{"formula": "Ta2RuPt", "sg": "I4/mmm", "xc": "r2SCAN meta-GGA", "average Bader volume of Ta [Å3]": 13.5, "average Bader volume of Ru [Å3]": 17.2, "average Bader volume of Pt [Å3]": 19.5}